Computed values

According to r²SCAN, the (0001) surface of DyIrIn (P-62m) (ending in Dy3Ir over Ir2In3 and, on the other side, ending in Ir2In3 over Dy3Ir) has an average surface energy of 1.41 J/m² and a directionally averaged mean tensile surface stress f of 0.7 N/m.
At the r²SCAN level, a BaPdPtSn2(101) slab (P4/nmm) (top layer 2 Ba, then PdSn and, on the other side, top layer PdSn, then PtSn) shows an average surface energy of 0.91 J/m² and a directionally averaged mean tensile surface stress f of 0.7 N/m.
According to r²SCAN, the (111) surface of SrPt2 (Fd-3m) (ending in Pt over Sr and, on the other side, ending in Sr over 3 Pt) has an average surface energy of 1.21 J/m² and a directionally averaged mean tensile surface stress f of 2.8 N/m.
According to r²SCAN, a Cr3Al(110) slab (Pm-3n) (top layer 2 Cr, then Cr and, on the other side, top layer 2 Al, then 2 Cr) has an average surface energy of 2.01 J/m² and a directionally averaged mean tensile surface stress f of 0.9 N/m.
According to r²SCAN, a Sc4O(110) slab (Cmce) (top layer 2 Sc, then 2 Sc and, on the other side, top layer O, then 2 Sc) has an average surface energy of 1.42 J/m² and a directionally averaged mean tensile surface stress f of 0.0 N/m.
At the r²SCAN level, a Cu3AlSe4(101) slab (I-42m) (top layer Cu, then Se, Cu, Se and Al and, on the other side, top layer Se, then Cu, Se and Al) shows an average surface energy of 0.55 J/m² and a directionally averaged mean tensile surface stress f of 0.4 N/m.
According to r²SCAN, the (210) surface of SiN2 (Pa-3) (ending in half a plane of N over half a plane of Si, half a plane of N, half a plane of N, half a plane of Si, half a plane of N and N) has an average surface energy of 3.68 J/m², an energy of filled surface states above the top of the valence band of 1.80 eV, an energy of the lowest unoccupied surface state below the CBM of 2.64 eV and a directionally averaged mean tensile surface stress f of 2.5 N/m.
According to r²SCAN, the (010) face of SrGa2S4 (strontium thiogallate) (Fddd) (top layer S, then 2 Sr and, on the other side, top layer S, then Ga) has an average surface energy of 0.62 J/m², an energy of filled surface states above the top of the valence band of 0.46 eV and a directionally averaged mean tensile surface stress f of 0.2 N/m.
At the r²SCAN level, a LaMgZn(11-21) slab (P-62m) (top layer half a layer of MgZn, then La and, on the other side, top layer half a layer of MgZn, then 2 Zn) shows an average surface energy of 0.97 J/m² and a directionally averaged mean tensile surface stress f of 0.6 N/m.
At the r²SCAN level, an Y2Fe2Si2C(100) slab (C2/m) (top layer half a layer of Y, then C and, on the other side, top layer half a layer of Y, then Si) shows an average surface energy of 2.04 J/m² and a directionally averaged mean tensile surface stress f of 1.1 N/m.
According to r²SCAN, a CaIrZn3(001) slab (P4/nmm) (top layer Zn, then 2 Ca and, on the other side, top layer Ir, then 4 Zn) has an average surface energy of 1.22 J/m² and a directionally averaged mean tensile surface stress f of 0.6 N/m.
According to r²SCAN, the (010) surface of Nb5Ge (Cmmm) (ending in NbGe over Nb and, on the other side, ending in Nb over Nb and Nb) has an average surface energy of 1.85 J/m² and a directionally averaged mean tensile surface stress f of 3.4 N/m.
According to r²SCAN, a GaAlS3(110) slab (Cc) (top layer S, then Ga and, on the other side, top layer S, then S and Al) has an average surface energy of 0.56 J/m² and a directionally averaged mean tensile surface stress f of 0.2 N/m.
According to r²SCAN, the (110) face of PdSb2 (palladium diantimonide) (Pa-3) (top layer PdSb, then Sb and, on the other side, top layer Sb, then PdSb) has an average surface energy of 0.91 J/m² and a directionally averaged mean tensile surface stress f of 0.3 N/m.
According to r²SCAN, a Sr6HfO8(100) slab (Fm-3m) (top layer O, then Sr4O2 and, on the other side, top layer Sr2HfO4, then O) has an average surface energy of 0.66 J/m², an energy of filled surface states above the top of the valence band of 0.41 eV, an energy of the lowest unoccupied surface state below the CBM of 0.76 eV and a directionally averaged mean tensile surface stress f of 1.1 N/m.
At the r²SCAN level, a Pd21Ge8(110) slab (I4_1/a) (top layer 2 Pd, then Pd and, on the other side, top layer Pd, then Ge) shows an average surface energy of 1.48 J/m² and a directionally averaged mean tensile surface stress f of 1.8 N/m.
At the r²SCAN level, a Sc8Te3(20-1) slab (C2/m) (top layer ScTe, then Sc and, on the other side, top layer Te, then ScTe) shows an average surface energy of 0.93 J/m² and a directionally averaged mean tensile surface stress f of 0.5 N/m.
At the r²SCAN+rVV10 level, an ordered Hg0.75Zn0.25S(110) slab (P-43m) (top layer HgZnS2, then S and, on the other side, top layer S, then 2 Hg) shows an average surface energy of 0.43 J/m² and a directionally averaged mean tensile surface stress f of 0.2 N/m.
At the r²SCAN level, a CaCoNiSi2(101) slab (I-4m2) (top layer Ca, then Co and, on the other side, top layer Ni, then Si) shows an average surface energy of 1.74 J/m² and a directionally averaged mean tensile surface stress f of 0.7 N/m.
At the r²SCAN level, a MgZn2Se3(010) slab (Cc) (top layer Zn2Se2, then MgZnSe2 and, on the other side, top layer MgZnSe2, then MgZnSe2) shows an average surface energy of 0.45 J/m² and a directionally averaged mean tensile surface stress f of 0.2 N/m.
At the r²SCAN level, a Mn2FeAl(011) slab (Imm2) (top layer half a layer of Mn, then Mn and Fe and, on the other side, top layer half a layer of Mn, then Al) shows an average surface energy of 2.13 J/m² and a directionally averaged mean tensile surface stress f of 1.3 N/m.
At the r²SCAN level, a La2PdGa7(001) slab (P4mm) (top layer La, then Ga and, on the other side, top layer Ga, then 2 Ga) shows an average surface energy of 1.16 J/m² and a directionally averaged mean tensile surface stress f of 0.6 N/m.
According to r²SCAN, a stannite-type CuZn2InS4(110) slab (top layer CuInS2, then S and, on the other side, top layer S, then 2 Zn) has an average surface energy of 0.54 J/m², an energy of filled surface states above the top of the valence band of 0.14 eV and a directionally averaged mean tensile surface stress f of 0.1 N/m.
According to r²SCAN, the (11-20) surface of Li(O2)4 (R-3m) (ending in LiO4 over 4 O and, on the other side, ending in 4 O over LiO4) has an average surface energy of 0.16 J/m² and a directionally averaged mean tensile surface stress f of 0.0 N/m.
According to r²SCAN, the (001) surface of Sr2IrIn8 (P4/mmm) (ending in SrIn over 2 In and, on the other side, ending in 2 In over SrIn) has an average surface energy of 0.57 J/m² and a directionally averaged mean tensile surface stress f of 1.0 N/m.
According to r²SCAN, the (110) surface of WAlB (Cmcm) (ending in half a plane of Al over B and, on the other side, ending in half a plane of Al over W) has an average surface energy of 3.02 J/m² and a directionally averaged mean tensile surface stress f of 2.4 N/m.
According to r²SCAN, the (02-21) surface of Ba3CaPdO6 (R-3c) (ending in O over BaCa and, on the other side, ending in O over O and Ba) has an average surface energy of 1.21 J/m², an energy of filled surface states above the top of the valence band of 0.50 eV, an energy of the lowest unoccupied surface state below the CBM of 0.83 eV and a directionally averaged mean tensile surface stress f of 0.4 N/m.
According to r²SCAN, a ZnPdGaO4(001) slab (C2/m) (top layer Ga, then Zn and, on the other side, top layer Zn, then O) has an average surface energy of 1.33 J/m² and a directionally averaged mean tensile surface stress f of -0.4 N/m.
At the r²SCAN level, a Sc16O15(0001) slab (R-3m) (top layer 3 O, then 4 Sc and, on the other side, top layer 4 Sc, then 4 O and 4 Sc) shows an average surface energy of 1.35 J/m² and a directionally averaged mean tensile surface stress f of -0.8 N/m.
At the r²SCAN level, a Hf4N(110) slab (Pm-3m) (top layer Hf2N, then 2 Hf and, on the other side, top layer 2 Hf, then Hf2N) shows an average surface energy of 2.42 J/m² and a directionally averaged mean tensile surface stress f of 1.6 N/m.
According to r²SCAN, the (01-12) surface of Cu2MnTi3S8 (R-3m) (ending in MnTiS4 over Cu and, on the other side, ending in Cu over Ti2S4) has an average surface energy of 0.53 J/m² and a directionally averaged mean tensile surface stress f of 0.7 N/m.
According to r²SCAN, a C15 ZrCo2(100) slab (Fd-3m) (top layer Zr, then 2 Co and, on the other side, top layer 2 Co, then Zr) has an average surface energy of 2.43 J/m² and a directionally averaged mean tensile surface stress f of 1.8 N/m.